Relaxed structures from a DFT study of interstitial Be at the Ga core of the 90° Shockley partial in GaAs (F-43m)

They can include metastable forms and reference structures, such as a clean host or a free molecule. Learned potentials proposed many of the starting structures, and made any amorphous part.

The defect in the dipole's cell (As288BeGa288), relaxed in r2SCAN:
577
Lattice="19.6274 -19.6999 0.0151 21.968 19.6999 -0.0305 0 0 16.0337" pbc="T T T"
As 20.418 -16.83 0.018
Ga 22.697 -15.993 0.009
As 15.673 -13.541 0.02
As 22.605 -13.541 0.011
Ga 17.987 -12.716 0.019
As 10.981 -10.267 0.021
As 17.962 -10.253 0.012
As 24.855 -10.245 0.003
Ga 20.278 -9.434 0.009
As 20.316 -6.976 0.008
As 27.158 -7.028 -0.003
Ga 29.456 -6.263 0.016
Ga 22.633 -6.15 0.004
Ga 8.591 -6.14 0.012
Ga 15.7 -6.149 0.004
As 29.505 -3.853 0.004
As 8.497 -3.677 0.005
As 15.831 -3.689 -0.002
As 22.755 -3.695 0
As 36.19 -3.738 0.038
Ga 3.803 -2.875 0.01
Ga 18.196 -2.869 0.003
As 31.361 -0.618 0.049
As 18.544 -0.424 -0.002
As 38.158 -0.431 0.004
Ga 1.101 0.412 0.019
Ga 7.869 0.396 0.011
As 35.432 2.817 0.017
As 21.15 2.873 -0.002
As 14.341 3.022 0.012
Ga 23.491 3.701 -0.006
Ga 37.733 3.693 0.005
Ga 16.648 3.767 0.015
As 30.612 6.068 0.017
As 16.707 6.195 0.01
As 23.59 6.157 -0.002
Ga 32.942 6.935 0.006
Ga 19.009 7.002 0.002
Ga 25.926 6.962 -0.001
As 12.129 9.404 -0.009
As 19.019 9.445 0.004
As 25.951 9.426 -0.003
Ga 14.422 10.226 0.024
Ga 28.277 10.241 0.007
Ga 21.321 10.266 -0.004
As 21.277 12.719 -0.006
As 28.245 12.71 -0.009
Ga 16.662 13.519 0.011
Ga 23.58 13.537 -0.012
As 23.471 15.992 -0.018
Ga 18.824 16.815 -0.002
Ga 31.765 -2.98 0.106
As 3.445 -0.423 0.057
Ga 35.794 0.342 0.106
Ga 30.614 3.562 0.052
As 14.388 12.662 0.057
Ga 14.055 0.629 0.226
Ga 11.758 0.541 1.086
Ga 12.173 -6.069 1.948
As 12.232 -3.568 1.86
Ga 24.312 0.419 1.944
Ga 8.687 7.028 1.945
As 16.975 -16.826 2.027
Ga 19.268 -15.99 2.024
As 19.162 -13.536 2.019
As 26.031 -13.487 1.993
Ga 14.467 -12.753 2.025
Ga 21.46 -12.712 2.014
As 14.466 -10.266 2.013
As 21.429 -10.259 2.012
As 28.306 -10.249 1.99
Ga 30.62 -9.494 2.004
Ga 9.818 -9.413 2.028
Ga 16.796 -9.438 2.019
Ga 23.727 -9.429 2.01
As 30.609 -7.077 2.002
As 16.838 -6.968 2.021
As 23.755 -6.982 2.008
As 9.827 -6.914 2.01
Ga 19.174 -6.154 2.015
Ga 26.06 -6.176 2
As 5.02 -3.677 2.023
As 19.304 -3.694 2.019
As 26.151 -3.728 1.994
Ga 21.644 -2.857 2.004
Ga 28.454 -2.929 1.984
Ga 7.337 -2.816 2.044
Ga 14.688 -2.832 1.985
Ga 35.09 -2.811 2.041
As 28.769 -0.486 1.975
As 21.956 -0.41 1.996
As 34.525 -0.447 2.025
Ga 4.606 0.437 2.043
Ga 17.539 0.422 2.033
Ga 39.286 0.415 1.99
As 4.217 2.882 2.003
As 10.889 2.863 1.983
As 17.726 2.877 2.011
As 24.645 2.866 1.99
Ga 27.032 3.649 1.989
Ga 34.179 3.553 2.029
Ga 20.037 3.709 2.006
Ga 6.455 3.783 1.956
Ga 13.202 3.772 2.027
As 27.096 6.124 1.997
As 34.108 6.063 2.005
As 13.243 6.2 2.013
As 20.133 6.162 2.005
Ga 29.451 6.913 2.026
Ga 15.56 6.978 2.014
Ga 22.447 6.988 2.001
As 15.567 9.416 2.021
As 22.475 9.446 2.001
As 29.466 9.41 2.008
Ga 17.862 10.249 2.007
Ga 24.792 10.265 1.998
As 17.821 12.696 2.005
As 24.761 12.728 1.995
Ga 20.11 13.529 1.998
Ga 27.078 13.556 1.996
As 20.002 15.978 1.991
Ga 22.281 16.813 1.985
As 21.981 19.271 1.988
Ga 32.873 -6.199 2.075
As 32.851 -3.765 2.133
As 6.995 -0.354 2.142
As 15.246 -0.415 2.062
As 31.754 2.728 2.095
Ga 31.187 0.298 2.265
Be 10.27 1.012 3.179
As 11.837 -0.438 3.655
Ga 35.862 0.367 3.85
Ga 11.125 -2.848 3.93
Ga 27.627 0.377 3.902
As 20.431 -16.824 4.027
Ga 22.711 -15.983 4.027
As 15.684 -13.54 4.023
As 22.609 -13.536 4.02
Ga 17.996 -12.716 4.022
Ga 24.892 -12.703 4.015
As 10.98 -10.275 4.028
As 17.97 -10.257 4.018
As 24.859 -10.264 4.012
Ga 27.155 -9.468 4
Ga 13.301 -9.404 4.008
Ga 20.284 -9.437 4.017
As 20.322 -6.981 4.015
As 27.157 -7.041 4.003
As 13.322 -6.908 3.985
Ga 29.468 -6.322 4.001
Ga 22.634 -6.151 4.011
Ga 15.679 -6.122 4.023
Ga 8.666 -6.048 4.021
As 29.462 -3.916 3.975
As 15.781 -3.65 4.034
As 22.754 -3.699 4.007
As 36.233 -3.738 4.009
As 8.671 -3.529 4.018
Ga 3.787 -2.877 4.019
Ga 18.168 -2.851 4.021
Ga 25.072 -2.879 3.995
As 3.46 -0.419 4.014
As 25.323 -0.428 3.988
As 38.212 -0.424 3.999
Ga 1.132 0.422 4.006
Ga 14.146 0.447 4.04
Ga 20.87 0.427 4.029
As 28.158 2.803 4.016
As 35.451 2.827 4.017
As 14.308 2.894 4
As 21.159 2.876 4.008
As 7.524 3.062 4.013
Ga 16.618 3.71 4.013
Ga 23.5 3.702 3.994
Ga 37.75 3.699 3.996
Ga 9.777 3.921 4.035
As 16.686 6.155 4.015
As 23.601 6.164 4
As 9.844 6.314 3.965
Ga 32.943 6.924 4.008
Ga 12.156 7.044 4.015
Ga 18.993 6.978 4.007
Ga 25.937 6.978 3.995
As 19.012 9.427 4.006
As 12.137 9.46 4.011
As 25.971 9.451 3.998
Ga 14.44 10.241 4.022
Ga 21.314 10.257 4.005
Ga 28.304 10.28 4.003
As 14.412 12.669 4.035
As 21.274 12.71 4.001
As 28.301 12.77 3.995
Ga 16.685 13.522 4.011
Ga 23.575 13.533 3.998
As 23.463 15.987 3.991
Ga 18.86 16.821 3.999
As 18.522 -0.407 4.084
Ga 8.099 0.693 4.133
Ga 30.6 3.554 4.087
As 30.606 6.06 4.054
Ga 31.68 -3.032 4.167
As 31.205 -0.637 4.674
Ga 10.486 0.627 5.529
As 28.899 -0.617 5.735
As 34.874 -0.455 5.921
As 16.971 -16.823 6.036
Ga 19.27 -15.992 6.035
As 19.162 -13.536 6.03
As 26.033 -13.47 6.039
Ga 14.506 -12.712 6.023
Ga 21.462 -12.713 6.029
As 21.43 -10.259 6.024
As 14.483 -10.24 6.01
As 28.308 -10.232 6.013
Ga 30.616 -9.464 6.033
Ga 9.817 -9.415 6.029
Ga 16.811 -9.429 6.02
Ga 23.729 -9.43 6.016
As 16.851 -6.967 6.014
As 23.757 -6.984 6.015
As 30.611 -7.042 6.028
As 9.824 -6.917 6.029
Ga 19.184 -6.153 6.017
Ga 26.066 -6.191 6.009
Ga 12.171 -6.083 6.01
As 5.016 -3.686 6.015
As 19.313 -3.697 6.014
As 26.142 -3.748 6.004
As 12.233 -3.585 6.006
Ga 28.451 -3.014 5.963
Ga 21.651 -2.862 6.012
Ga 35.1 -2.918 6.007
Ga 7.324 -2.811 6.004
As 6.879 -0.356 5.997
As 21.972 -0.416 6.024
Ga 4.546 0.438 6.01
Ga 24.29 0.436 6.003
Ga 39.325 0.426 5.986
As 4.219 2.889 6.02
As 17.705 2.872 6.024
As 24.626 2.88 6.007
As 10.94 2.997 5.955
Ga 20.029 3.699 6.011
Ga 26.994 3.687 5.987
Ga 34.259 3.67 6.027
Ga 13.261 3.754 6.012
As 34.158 6.14 6.014
As 13.264 6.189 6.007
As 20.128 6.157 6.012
As 27.082 6.151 6.007
Ga 29.432 6.948 6.027
Ga 8.693 7.042 6.001
Ga 15.568 6.988 6.02
Ga 22.446 6.981 6.005
As 15.575 9.425 6.024
As 22.475 9.44 6.007
As 29.458 9.433 6.014
Ga 17.874 10.243 6.011
Ga 24.793 10.258 6.004
As 17.838 12.684 6.003
As 24.761 12.721 6
Ga 20.122 13.532 6.009
Ga 27.077 13.549 5.996
As 20.021 15.983 6.002
Ga 22.3 16.822 6.003
As 22.036 19.285 6.001
Ga 32.909 -6.265 6.068
As 32.88 -3.84 6.112
Ga 14.648 -2.792 6.055
Ga 17.336 0.428 6.078
As 31.931 2.798 6.116
Ga 6.455 3.801 6.058
As 14.929 -0.337 6.2
Ga 32.615 0.409 6.37
As 10.17 -0.425 7.706
Ga 10.827 -2.838 7.918
As 25.498 -0.421 7.931
Ga 27.899 0.405 7.861
Ga 35.941 0.372 7.923
As 20.434 -16.825 8.041
Ga 22.711 -15.986 8.044
As 15.679 -13.535 8.035
As 22.62 -13.53 8.032
Ga 17.995 -12.712 8.035
Ga 24.892 -12.656 8.035
As 10.98 -10.263 8.039
As 17.967 -10.25 8.03
As 24.875 -10.219 8.025
Ga 13.311 -9.43 8.018
Ga 20.284 -9.43 8.028
Ga 27.178 -9.417 8.019
As 13.353 -6.952 7.995
As 20.322 -6.972 8.026
As 27.204 -6.978 8.018
Ga 29.514 -6.193 8.028
Ga 8.592 -6.133 8.032
Ga 15.699 -6.146 8.019
Ga 22.641 -6.146 8.021
As 36.235 -3.784 8.003
As 8.503 -3.667 8.03
As 15.829 -3.686 8.015
As 22.766 -3.689 8.017
As 29.571 -3.742 8.012
Ga 3.823 -2.866 8.037
Ga 18.191 -2.867 8.02
Ga 25.092 -2.862 8.003
As 18.533 -0.421 8.023
As 38.251 -0.436 7.996
Ga 1.173 0.422 8.043
Ga 20.858 0.429 8.009
As 28.194 2.847 7.968
As 35.453 2.816 8.029
As 7.615 2.912 8.016
As 21.148 2.877 8.02
As 14.37 3.008 8.034
Ga 23.487 3.707 8.011
Ga 37.757 3.703 8.018
Ga 9.855 3.804 8.002
Ga 16.655 3.771 8.026
As 30.606 6.094 8.028
As 9.841 6.228 7.985
As 16.717 6.202 8.025
As 23.587 6.163 8.015
Ga 32.943 6.941 8.014
Ga 12.142 7.003 8.011
Ga 19.015 7.007 8.018
Ga 25.923 6.967 8.016
As 12.137 9.425 8.007
As 25.95 9.431 8.014
As 19.026 9.451 8.02
Ga 14.437 10.22 8.035
Ga 28.276 10.247 8.019
Ga 21.328 10.269 8.014
As 21.288 12.722 8.013
As 28.246 12.718 8.009
Ga 16.694 13.479 8.007
Ga 23.591 13.543 8.009
As 23.49 15.999 8.005
Ga 18.858 16.8 8.006
As 3.53 -0.407 8.063
Ga 7.883 0.446 8.065
Ga 30.606 3.603 8.06
As 14.41 12.65 8.061
Ga 31.889 -3.017 8.177
Ga 13.898 0.628 8.289
As 32.458 -0.631 8.658
Ga 11.666 0.622 9.336
As 34.713 -0.612 9.796
As 12.246 -3.581 9.877
As 28.772 -0.474 9.928
As 16.983 -16.821 10.043
Ga 19.279 -15.987 10.044
As 19.166 -13.533 10.036
As 26.039 -13.492 10.018
Ga 14.467 -12.755 10.039
Ga 21.466 -12.709 10.034
As 14.464 -10.268 10.03
As 21.435 -10.255 10.029
As 28.305 -10.249 10.016
Ga 30.615 -9.496 10.023
Ga 9.816 -9.404 10.044
Ga 16.795 -9.438 10.034
Ga 23.734 -9.42 10.032
As 30.605 -7.076 10.022
As 16.838 -6.967 10.036
As 23.767 -6.973 10.025
As 9.827 -6.906 10.031
Ga 19.174 -6.151 10.03
Ga 26.076 -6.166 10.022
Ga 12.175 -6.069 9.964
As 5.029 -3.678 10.048
As 19.306 -3.69 10.034
As 26.171 -3.713 10.011
Ga 35.113 -3.028 10.024
Ga 21.648 -2.853 10.018
Ga 28.483 -2.929 10.016
Ga 14.687 -2.811 9.997
As 21.982 -0.407 10.003
Ga 17.505 0.423 10.049
Ga 24.35 0.423 9.958
Ga 39.296 0.425 10.009
As 4.231 2.874 10.028
As 10.972 2.929 9.953
As 17.721 2.879 10.03
As 24.646 2.871 10.005
Ga 34.155 3.554 10.023
Ga 20.03 3.711 10.027
Ga 27.03 3.65 10.012
Ga 6.471 3.773 10.001
Ga 13.213 3.835 10.006
As 27.095 6.126 10.012
As 34.102 6.063 10.014
As 13.276 6.247 10.028
As 20.131 6.165 10.025
Ga 29.444 6.931 10.042
Ga 8.694 7.027 9.986
Ga 15.582 7 10.031
Ga 22.446 6.988 10.023
As 15.584 9.43 10.038
As 22.474 9.446 10.022
As 29.463 9.423 10.023
Ga 17.875 10.256 10.027
Ga 24.792 10.264 10.02
As 17.831 12.699 10.028
As 24.763 12.727 10.018
Ga 20.119 13.529 10.018
Ga 27.08 13.557 10.02
As 20.01 15.979 10.013
Ga 22.29 16.816 10.005
As 21.996 19.275 9.996
Ga 32.897 -6.306 10.108
Ga 7.343 -2.803 10.079
As 15.216 -0.399 10.071
Ga 4.65 0.428 10.085
As 31.708 2.766 10.111
As 32.868 -3.888 10.197
As 7.035 -0.343 10.198
Ga 31.038 0.378 10.346
As 11.768 -0.377 11.645
Ga 11.18 -2.766 11.93
As 20.428 -16.827 12.047
Ga 22.71 -15.99 12.044
As 15.671 -13.55 12.039
As 22.61 -13.541 12.038
Ga 17.988 -12.723 12.037
Ga 24.895 -12.709 12.034
As 10.981 -10.27 12.042
As 17.965 -10.261 12.034
As 24.86 -10.267 12.032
Ga 27.158 -9.475 12.029
Ga 13.301 -9.4 12.025
Ga 20.28 -9.438 12.032
As 20.321 -6.981 12.029
As 27.158 -7.043 12.027
As 13.323 -6.907 12.002
Ga 29.467 -6.318 12.025
Ga 15.678 -6.117 12.037
Ga 22.635 -6.147 12.025
Ga 8.669 -6.02 12.042
As 29.47 -3.908 12.009
As 22.76 -3.694 12.019
As 15.779 -3.648 12.044
As 8.699 -3.506 12.042
Ga 3.779 -2.884 12.038
Ga 25.08 -2.87 12.014
Ga 18.164 -2.849 12.035
As 3.438 -0.428 12.027
As 25.37 -0.423 11.999
As 38.097 -0.431 11.952
Ga 1.112 0.416 12.03
Ga 20.882 0.425 12.035
Ga 27.702 0.363 11.954
Ga 35.704 0.398 11.966
As 28.165 2.808 12.035
As 35.413 2.847 12.021
As 14.287 2.876 11.989
As 21.157 2.876 12.026
As 7.568 3.002 12.016
Ga 16.586 3.699 12.027
Ga 23.501 3.698 12.018
Ga 37.744 3.686 12.007
Ga 9.847 3.812 11.978
As 16.684 6.149 12.033
As 9.848 6.235 11.976
As 23.602 6.16 12.019
Ga 32.942 6.931 12.026
Ga 12.138 7.027 12.027
Ga 18.986 6.977 12.029
Ga 25.939 6.973 12.018
As 12.131 9.445 12.027
As 19.007 9.428 12.032
As 25.973 9.446 12.018
Ga 14.441 10.205 12.05
Ga 21.31 10.255 12.026
Ga 28.305 10.283 12.024
As 21.267 12.709 12.026
As 28.307 12.772 12.016
Ga 16.683 13.5 12.04
Ga 23.569 13.528 12.019
As 23.454 15.983 12.014
Ga 18.846 16.817 12.011
As 36.225 -3.755 12.063
As 18.532 -0.406 12.083
Ga 14.06 0.407 12.051
Ga 30.585 3.602 12.118
As 30.599 6.091 12.07
As 14.418 12.626 12.082
Ga 31.697 -3.033 12.182
Ga 8.063 0.614 12.279
As 31.223 -0.632 12.578
Ga 10.302 0.6 13.302
As 28.916 -0.621 13.83
Ga 19.252 -16.002 14.047
As 19.15 -13.544 14.045
As 26.033 -13.501 14.05
Ga 14.504 -12.71 14.045
Ga 21.452 -12.72 14.041
As 21.422 -10.265 14.038
As 28.307 -10.279 14.032
As 14.481 -10.238 14.028
Ga 30.607 -9.486 14.046
Ga 9.818 -9.412 14.047
Ga 16.809 -9.428 14.036
Ga 23.721 -9.435 14.03
As 16.849 -6.965 14.029
As 23.748 -6.987 14.03
As 9.827 -6.914 14.042
Ga 19.182 -6.153 14.032
Ga 26.055 -6.189 14.026
Ga 12.171 -6.07 14.024
As 4.997 -3.712 14.03
As 19.313 -3.697 14.026
As 26.133 -3.745 14.023
As 12.229 -3.576 14.019
Ga 28.447 -3.022 14.012
Ga 21.653 -2.862 14.025
Ga 7.297 -2.829 14.017
As 34.81 -0.471 14.031
As 21.983 -0.417 14.029
Ga 24.308 0.427 14.019
Ga 39.206 0.408 14.003
As 4.214 2.874 14.032
As 10.939 2.905 13.955
As 17.691 2.872 14.039
As 24.633 2.873 14.026
Ga 13.221 3.728 13.991
Ga 20.02 3.695 14.029
Ga 27.004 3.673 14.022
Ga 6.464 3.767 14.027
As 27.087 6.141 14.028
As 34.156 6.147 14.03
As 13.258 6.168 14.016
As 20.124 6.152 14.03
Ga 8.704 6.985 14.001
Ga 15.558 6.975 14.037
Ga 22.443 6.974 14.024
As 22.47 9.432 14.026
As 29.46 9.433 14.035
Ga 17.862 10.248 14.036
Ga 24.788 10.247 14.022
As 17.821 12.694 14.046
As 24.75 12.707 14.018
Ga 20.105 13.537 14.028
Ga 27.064 13.531 14.012
As 19.995 15.991 14.026
Ga 22.276 16.824 14.016
As 21.953 19.281 13.998
As 16.947 -16.83 14.051
As 30.592 -7.067 14.051
Ga 32.886 -6.278 14.089
As 32.844 -3.859 14.141
Ga 35.055 -2.93 14.059
Ga 14.642 -2.804 14.072
As 6.742 -0.415 14.066
Ga 4.462 0.414 14.057
Ga 17.359 0.426 14.079
As 31.918 2.81 14.102
Ga 34.232 3.68 14.06
Ga 29.434 6.948 14.06
As 15.57 9.412 14.056
As 14.969 -0.353 14.176
Ga 32.555 0.411 14.308
As 10.156 -0.426 15.602
Ga 10.808 -2.814 15.922
Ga 27.886 0.365 15.92
Ga 24.879 -12.678 16.034
Ga 27.156 -9.457 16.023
Ga 13.309 -9.427 16.037
As 13.351 -6.946 16.01
Ga 25.075 -2.86 16.025
As 25.467 -0.425 15.975
Ga 20.868 0.424 16.019
As 28.198 2.821 16.001
As 7.573 2.867 16.017
Ga 9.805 3.729 15.952
As 9.844 6.167 16.009
Ga 12.134 6.977 16.017
